Within r2SCAN+U+rVV10, RbLiFe2I8 [P-3] is found to have a ΔHf of -0.69 eV per atom.